Mg1 O2 Zn1 [Pmc21], Gd replacing Mg, chemically ordered alloy | DD-RSH-CAM | nearest-neighbor Gd-O distance (charge state +1): 2.15 Å | gadolinium displacement from the lattice site in the +1 charge state: 0.08 Å